1. SnCd3Se2Te2 (R3m, no. 160), constrained to the Pb3SnSe2Te2 lattice: r2SCAN meta-GGA (remark: doubtful: the gap is so narrow that the bands may be crossed or inverted) calculated minimum direct band gap 0.221 eV
2. In2TaO4 (Imma, no. 74): HSE06 hybrid DFT (remark: doubtful: it includes the strain energy of another functional's geometry) formation energy per atom -1.77 eV/atom
3. Cr2PdTe6 (P-31m), -0.5% uniaxial strain along [11-20]: rev-vdW-DF2 magnetic moment 0.56 μ_B/atom
4. MgYAu2 (P63/mmc): r2SCAN meta-GGA DOS near E_F (about ±0.2 eV) 0.602 states/eV per atom, G_H 32.85 GPa, VRH Young's modulus 88.28 GPa, elastic stiffness coefficient c11 136.7 GPa, elastic stiffness coefficient c12 75.64 GPa, elastic stiffness coefficient c13 67.40 GPa